Simulation summary

| compound | symmetry | theory | shear modulus (VRH average) [GPa] | E$_{Hill}$ [GPa] | elastic constant C$_{11}$ [GPa] | elastic constant C$_{12}$ [GPa] | elastic constant C$_{13}$ [GPa] | elastic constant C$_{33}$ [GPa] |
|---|---|---|---|---|---|---|---|---|
| Bi$_{6}$MoO$_{12}$ | #148 | PET-MAD-S 1.6 (machine-learned potential) | 26.52 | 70.16 | 95.48 | 42.26 | 37.93 | 186.9 |